Computed values

Task: estimate the r2SCAN on HSE06 geometries result for a pair made of an O interstitial and an O interstitial in low quartz (SiO<sub>2</sub>) (charge 0, spin 1, about C1 symmetry, nucleus: O with 2 Si at 1.62 Å, 2.78 Å from the atom with the most spin) (remark: in a test radical the isotropic part was over 25% off the all-electron value).
Answer: isotropic ¹⁷O hyperfine coupling a -2.09 MHz and axial ¹⁷O hyperfine coupling b (A∥ = a + 2b) -0.74 MHz

Q: What does LAK on r2SCAN geometries give for a Ga atom (bonded to 5 O; to 4 O without the defect; 2.40 Å from the defect) at interstitial H (charge +1; as a hydroxyl; nearest metals Ga at 2.4 Å, Ga at 2.7 Å, Zn at 2.7 Å, Ga at 2.8 Å and Ga at 3.2 Å) in amorphous InGaZnO4 (remark: such values missed their lab check; a learned potential made the glass; includes a lasting rearrangement of the glass)?
A: The quadrupole coupling C_Q of ⁷¹Ga is -9.1 MHz.

Task: estimate the DD-r2SCAN result for C on O's site next to interstitial H in monoclinic ZrO2 (P21/c) (in its lowest form at each charge) (remark: not checked against measurements).
Answer: relaxation volume (charge +3, Fermi level at the valence band top) 11.9 Å³, relaxation volume (charge +3, Fermi level at the conduction band bottom) 12.9 Å³, slope of the formation energy with tensile biaxial strain in the (001) plane (charge +3, Fermi level at the valence band top) 34 meV/% and slope of the formation energy with tensile strain under uniaxial stress along [100] (charge +3, Fermi level at the valence band top) -74 meV/%

Task: estimate the PBEsol on HSE06 geometries result for a vacancy of Zr in HfZrO4 (Pc) (polar orthorhombic phase, Hf and Zr in alternate (001) planes, charge -3, spin 1/2, about C1 symmetry, nucleus: Hf with 7 O at 2.01 to 2.31 Å, 4.17 Å from the atom with the most spin) (remark: this charge is never the stable one; the isotropic part lacks core polarization).
Answer: isotropic ¹⁷⁷Hf hyperfine coupling a 16.6 MHz and axial ¹⁷⁷Hf hyperfine coupling b (A∥ = a + 2b) 4.40 MHz

Task: estimate the HSE06 on r2SCAN geometries result for an O atom (bonded to 2 In, 1 Ga and 1 Zn; to 2 In and 1 Ga without the defect; 2.44 Å from the defect) at an O vacancy holding one H (charge -1; as H on metal; the missing O was bonded to 1 In and 2 Ga; nearest metals In at 1.6 Å, Ga at 1.7 Å, Ga at 2.0 Å, Zn at 3.4 Å and In at 3.8 Å) in amorphous In-Ga-Zn oxide (In:Ga:Zn = 1:2:1) (remark: such values missed their lab check; a learned potential made the glass; metals trap two of the electrons, and in HSE06 such forms are almost never as stable as charge +1).
Answer: quadrupole coupling C_Q of ¹⁷O 4.37 MHz

Q: What does rev-vdW-DF2 give for substitutional Mg at a top-layer Al site of the Al/Co-terminated CoAl(110) surface?
A: The height of Mg above the clean surface's top atoms is 0.35 Å, the displacement of Mg from the lattice site is 0.35 Å, the distance from Mg to the nearest Co is 2.59 Å, the distance from Mg to the nearest Al is 2.88 Å, the Bader charge of Mg is 1.39 e and the largest displacement of a host atom is 0.09 Å.

Q: What does r²SCAN give for an extra O atom in amorphous Al60Ti40 (mean over cells, without zero-point energy) (remark: not checked against measurements; for H in metallic glasses such barriers are mostly above the measured ones; a learned potential made the glass)?
A: The activation energy of permeation (per atom, from triplet O2 gas) is -3.09 eV and the activation energy of diffusion is 1.81 eV.

Q: What does r2SCAN+rVV10 give for the reaction Si-O + H2 → Si-H + H-O of one molecule with one Si-O bond in low-k organosilicate glass (SiCOH) with a 1:1 CH3:Si ratio (Si<sub>22</sub>C<sub>22</sub>O<sub>33</sub>H<sub>66</sub> supercell) (at one 1.64 Å bond picked as typical, with the attacked Si bonded to 2 O and 2 C, and the leaving O to 2 Si at an angle of 149° to the bond, in the product) (remark: the glass is a bond-switching model)?
A: The distance from the attacked Si to the leaving O is 3.60 Å, the distance from the attacked Si to the molecule's attacking H is 1.49 Å, the distance from the molecule's attacking H to the transferred H is 3.29 Å and the distance from the leaving O to the transferred H is 0.97 Å.

Q: What does ωB97X-D3(BJ) give for gaseous Ti(NH2)(NMe2)2⁻ (triplet, anion of: amidobis(dimethylamido)titanium) (remark: a ground state's spin is unsure; the ion is at best metastable)?
A: The Hirshfeld charge on the Ti atom is 0.14 e, the Hirshfeld charge on the amido ligand is -0.33 e, the least positive Hirshfeld charge on one dimethylamido ligand is -0.42 e, the most positive Hirshfeld charge on one dimethylamido ligand is -0.38 e, the Hirshfeld spin population on the Ti atom is 1.79 and the Hirshfeld spin population on the amido ligand is 0.04.

Task: estimate the optB88-vdW//r2SCAN+rVV10 result for the reaction [C5H7O2]* + Ru(EtCp)2 → EtCp* + [C5H7O2]Ru(EtCp)* (Ru(EtCp)2 = bis(ethylcyclopentadienyl)ruthenium) at a full inhibitor layer of acetylacetone (enol) (bound by Hacac + OH* → C5H7O2* + H2O; 3.3 per nm²), less one molecule per cell, on amorphous HfO<sub>2</sub> with 6.7×10¹⁴ OH/cm² (1.19 nm² cell) (remark: not checked against measurements; crowded by its periodic images; from a constrained structure, not a true saddle; one patch of a glass that a learned potential made).
Answer: activation barrier (from the adsorbed state) 4.96 eV

Task: estimate the r²SCAN result for interstitial Al in HfSiO4 (I41/amd) (in the lowest form on its migration path) (remark: not checked against measurements).
Answer: relaxation volume (charge +3, Fermi level at the valence band top) 8.8 Å³ and relaxation volume (charge +3, Fermi level at the conduction band bottom) 20.8 Å³

Q: What does r2SCAN ΔSCF on HSE06 geometries give for the mean line of the regular O atoms inside the amorphous SiO2 in a stack of a-La<sub>2</sub>O<sub>3</sub>/a-SiO<sub>2</sub> stack (remark: one small model of the interface; includes this model's interface dipole)?
A: The core-level O 1s binding-energy shift (relative to the mean line inside the amorphous La2O3) is 4.10 eV.

Q: What does binary-encounter-Bethe (BEB) theory on Hartree-Fock orbitals with an ωB97M-V threshold give for gaseous YBr2 (name: yttrium dibromide) (remark: not checked against measurements; Hartree-Fock's electronic state may differ from DFT's)?
A: The total electron-impact ionization cross section at 8 eV is 0.421 Å², the total electron-impact ionization cross section at 10 eV is 0.975 Å², the total electron-impact ionization cross section at 12 eV is 1.72 Å², the total electron-impact ionization cross section at 15 eV is 4.28 Å², the total electron-impact ionization cross section at 20 eV is 7.58 Å² and the total electron-impact ionization cross section at 30 eV is 10.9 Å².

Q: What does ωB97M-V//ωB97X-D3(BJ) give for the gas-phase dissociative electron attachment e⁻ + AlCl(OH)2 → AlCl(OH) + OH⁻ (remark: not checked against measurements)?
A: The thermochemical threshold energy at 0 K is 3.80 eV.

Task: estimate the rev-vdW-DF2 result for the reaction HCl* + O* → OH* + Cl* on Ru/Si-terminated CsCl-type RuSi(110) (remark: not checked against measurements).
Answer: reaction energy (each species adsorbed separately) -0.68 eV

Task: estimate the ωB97X-D3(BJ) result for gaseous YBr (name: yttrium monobromide).
Answer: Y-Br distance 2.525 Å

Task: estimate the HSE06 + Boltzmann transport with a constant relaxation time result for A15 Zr<sub>3</sub>Au (r2SCAN structure) (remark: the same calculation in r2SCAN missed its lab check on Hall coefficients for a constant mean free path; the mean Hall coefficient's sign depends on the scattering that is assumed).
Answer: ordinary weak-field Hall coefficient at 295 K (negative if electron-like) -1.28 ×10⁻¹⁰ m³/C

Task: estimate the PBEsol result for polar orthorhombic (Pca21) ZrO<sub>2</sub> with Y on 6.25% of the cation sites and Nb on 6.25% of the cation sites (clamped to the polar phase's (001) plane at 0% biaxial strain, in its own lowest orientation, one quasi-random Zr28Y2Nb2O64 cell) (remark: not checked against measurements).
Answer: energy relative to the polar Pca21 film 0.0 meV per formula unit

Q: What does r2SCAN+rVV10 give for polar orthorhombic HfO<sub>2</sub> containing Ce on 6.25% of the cation sites in a planar arrangement, adjacent cation planes normal to the b axis being filled in turn (stress-free, Hf30Ce2O64 cell, single domain, axis 1 the long one and 3 along the polarization as counted from fluorite) (remark: not checked against measurements)?
A: The piezoelectric constant d33 is -2.7 pm/V, the piezoelectric constant d31 is -2.4 pm/V, the piezoelectric constant d32 is -1.8 pm/V, the piezoelectric constant d15 is -2.2 pm/V, the piezoelectric constant d24 is 6.6 pm/V and the piezoelectric constant d33,f of a clamped film (along c) is -4.05 pm/V.

Q: What does r2SCAN+SOC + Boltzmann transport with a constant mean free path give for hexagonal Ca<sub>5</sub>Pb<sub>3</sub> (P6<sub>3</sub>/mcm) (r2SCAN structure) (remark: the same calculation in r2SCAN missed its lab check; so anisotropic that a polycrystal's value can lie far from the mean)?
A: The ordinary weak-field Hall coefficient at 295 K (negative if electron-like) (field along a) is -14.4 ×10⁻¹⁰ m³/C, the ordinary weak-field Hall coefficient at 295 K (negative if electron-like) (field along c) is -0.750 ×10⁻¹⁰ m³/C and the ordinary weak-field Hall coefficient at 295 K (negative if electron-like) (averaged over directions) is -9.87 ×10⁻¹⁰ m³/C.

Q: What does r2SCAN+rVV10//rev-vdW-DF2 give for Mo(CO)₄ surface species on an MoSi₂(112) slab (tetragonal, Si-terminated) (remark: the same calculation in rev-vdW-DF2 missed its lab check; some starts fell apart, so it may be short-lived)?
A: The formation energy (against Mo(s), CH4(g), H2O(g) and H2(g)) is 6.95 eV.

Task: estimate the r2SCAN + T-matrix and Boltzmann transport result for Al on Si's site in zinc-blende GeSi (F-43m) (ordered model, charge -1, no free-carrier scattering, 1e20 defects/cm³, 300 K, relaxation-time approximation) (remark: this method missed its lab check on dopants that give free carriers; the change in the bonds probably reaches beyond the atoms calculated; the real, disordered material conducts heat much less well).
Answer: phonon frequency (below which 50% of the heat is carried) 1.9 THz and phonon mean free path (below which 50% of the heat is carried) 960 nm

Q: What does B3LYP-D4/C-PCM give for the third transition state in the aqueous cleavage of the Si-N bond of Si(OH)2-NH in the ring Si(OH)2NH(SiH2NH)2 (a cluster model of silicon nitride) by water (helped by H3PO4) (3 further explicit waters, etchant at 1 mol/L, associative path; at this point: H transfer)?
A: The Si-N distance (bond to the leaving group) is 1.801 Å and the magnitude of the imaginary frequency is 646 cm-1.

Q: What does PBEsol give for monoclinic (P21/c) HfO2 with Gd on 6.25% of the cation sites and F on 3.12% of the anion sites (stress-free, one quasi-random Hf30Gd2O62F2 cell)?
A: The mean static permittivity (at fixed strain) is 18.0, the lowest principal static permittivity (at fixed strain) is 15.2, the middle principal static permittivity (at fixed strain) is 18.6 and the highest principal static permittivity (at fixed strain) is 20.4.